Relaxed structures from a DFT study of the aqueous cleavage of the Si-N bond of SiF3-N(SiH3)2 (a cluster model of silicon nitride) by acid hydrolysis with H3O⁺; 6 further explicit waters

They can include metastable forms and fragments. Learned potentials proposed many of the starting structures.

The reactants' complex (3 F, 21 H, 1 N, 7 O and 3 Si atoms, charge +1, singlet), relaxed in B3LYP-D4 in a continuum of water:
35
pbc="F F F"
F 3.498 0.661 -0.949
Si 2.169 0.996 -0.123
F 2.676 1.47 1.305
F 1.502 -0.439 0.055
N 1.26 2.138 -0.951
Si 1.097 2.047 -2.713
Si 0.44 3.52 -0.208
O -0.957 -1.39 -2.132
O -0.23 1.115 1.657
O 0.673 -1.046 2.984
O -2.004 0.166 -0.193
O -2.84 -1.894 1.344
O 0.647 -3.111 -0.608
O -0.531 -2.896 1.735
H 1.297 0.637 -3.122
H -0.27 2.501 -3.056
H 2.092 2.914 -3.382
H 1.036 3.817 1.109
H 0.661 4.661 -1.132
H -1.016 3.292 -0.101
H -0.371 -2.023 -1.662
H 0.389 -0.995 3.91
H -0.025 -2.158 2.267
H -0.394 -0.981 -2.807
H -0.69 1.74 2.237
H -0.071 -3.005 0.844
H 0.342 -0.21 2.552
H -2.616 0.81 -0.581
H -1.596 -0.322 -0.959
H -2.658 -1.114 0.756
H -3.444 -2.466 0.845
H 0.806 -4.016 -0.921
H 1.522 -2.69 -0.569
H -1.484 -2.533 1.557
H -0.912 0.803 1.012

The products' complex (3 F, 21 H, 1 N, 7 O and 3 Si atoms, charge +1, singlet), relaxed in B3LYP-D4 in a continuum of water:
35
pbc="F F F"
F 0.789 -2.421 0.864
Si 1.896 -1.722 -0.27
F 3.128 -2.266 0.66
F 3.001 -1.062 -1.37
N -0.37 1.082 1.781
Si -1.462 0.172 2.924
Si 0.751 2.345 2.482
O 0.023 -1.128 -3.335
O -1.855 -0.451 -1.741
O -1.79 -2.339 -0.007
O 1.233 -0.236 0.062
O 1.302 -2.707 -1.492
O 1.423 2.024 -1.482
O -1.22 1.881 -0.789
H -0.62 -0.868 3.543
H -2.56 -0.383 2.113
H -1.935 1.164 3.91
H 1.452 1.676 3.595
H -0.11 3.448 2.946
H 1.658 2.747 1.393
H 1.661 1.966 -2.421
H -0.285 -1.623 -4.11
H -1.119 -0.707 -2.418
H 0.235 0.406 1.218
H -1.625 0.462 -1.353
H -2.449 -2.287 0.702
H -1.84 -1.159 -0.997
H 1.488 0.512 -0.523
H 1.954 2.754 -1.126
H 0.54 -1.772 -2.791
H 0.617 -3.332 -1.211
H -0.914 -2.381 0.437
H -0.926 1.524 1.011
H -1.772 2.616 -1.098
H -0.301 2.064 -1.107

An intermediate (3 F, 21 H, 1 N, 7 O and 3 Si atoms, charge +1, singlet), relaxed in B3LYP-D4 in a continuum of water:
35
pbc="F F F"
F -0.982 1.073 1.543
Si 0.406 0.919 0.514
F 0.476 -0.678 0.935
F 1.732 0.652 -0.546
N 1.302 2.066 1.459
Si 0.501 2.934 2.752
Si 2.994 2.338 1.103
O -3.426 0.137 0.777
O -0.522 1.324 -0.822
O -2.807 -1.654 -0.903
O 0.386 -2.587 -2.236
O -0.779 -2.986 0.089
O 2.652 -1.59 -1.731
O -1.187 -0.552 -2.631
H -0.692 3.676 2.278
H 0.107 2.059 3.883
H 1.461 3.935 3.28
H 3.211 2.968 -0.223
H 3.524 3.269 2.129
H 3.796 1.093 1.181
H -2.592 0.476 1.168
H -2.297 -1.195 -1.648
H -0.862 0.216 -2.089
H -3.95 -0.204 1.519
H -1.416 1.63 -0.609
H -3.078 -0.928 -0.206
H -2.125 -2.251 -0.458
H 1.343 -2.219 -2.032
H -0.182 -1.791 -2.507
H -0.32 -2.321 0.64
H -0.82 -3.808 0.603
H 2.416 -0.774 -1.237
H 3.173 -2.129 -1.114
H -1.436 -0.211 -3.505
H -0.005 -2.886 -1.357

An intermediate (3 F, 21 H, 1 N, 7 O and 3 Si atoms, charge +1, singlet), relaxed in B3LYP-D4 in a continuum of water:
35
pbc="F F F"
F -0.222 0.424 2.09
Si -0.313 -0.864 1.065
F 1.184 -1.4 1.624
F -1.722 -0.176 0.386
N -1.138 -2.311 1.517
Si -2.836 -2.507 1.123
Si -0.252 -3.568 2.364
O -0.514 0.409 -2.613
O 0.437 -0.644 -0.472
O 2.868 -0.324 -0.939
O 0.782 3.11 -0.708
O 1.918 1.686 -2.554
O 1.748 2.332 1.522
O -1.659 2.245 -0.918
H -3.082 -2.449 -0.338
H -3.251 -3.85 1.594
H -3.696 -1.506 1.799
H -1.213 -4.651 2.685
H 0.828 -4.155 1.536
H 0.323 -3.084 3.642
H -1.012 -0.146 -3.232
H 2.761 0.445 -1.549
H -2.403 2.864 -0.849
H -1.125 1.114 -2.303
H -0.03 -0.267 -1.3
H 1.481 -0.578 -0.599
H 3.353 0.017 -0.17
H -0.19 2.812 -0.749
H 1.279 2.609 -1.444
H 2.298 2.124 -3.331
H 1.115 1.205 -2.861
H 1.102 1.717 1.919
H 1.859 3.049 2.167
H -1.848 1.505 -0.304
H 1.171 2.814 0.2

An intermediate (3 F, 21 H, 1 N, 7 O and 3 Si atoms, charge +1, singlet), relaxed in B3LYP-D4 in a continuum of water:
35
pbc="F F F"
F -1.811 0.335 -0.715
Si -1.388 -1.227 -0.839
F -2.541 -2.327 -0.515
F -1.797 -1.229 -2.477
N -0.959 -1.194 1.065
Si -2.417 -1.153 2.148
Si 0.243 -2.455 1.584
O 0.941 2.042 -2.155
O 0.171 -1.697 -1.126
O -0.778 1.017 -3.807
O 2.977 0.843 1.499
O 2.281 0.164 -1.095
O 0.286 1.284 1.732
O -0.212 3.167 -0.168
H -1.998 -0.474 3.391
H -3.493 -0.406 1.47
H -2.801 -2.553 2.416
H 1.602 -1.979 1.279
H 0.069 -2.585 3.051
H -0.103 -3.728 0.927
H 0.43 2.506 -1.39
H 2.575 0.403 -0.185
H -1.171 3.261 -0.28
H 0.268 1.622 -2.795
H 0.37 -1.978 -2.034
H -0.369 0.766 -4.65
H -1.175 0.194 -3.457
H 3.352 0.122 2.03
H 3.579 1.594 1.623
H 1.617 -0.546 -0.979
H 1.504 1.282 -1.724
H -0.479 -0.274 1.231
H 0.052 1.532 2.639
H -0.093 2.514 0.57
H 1.266 1.155 1.736
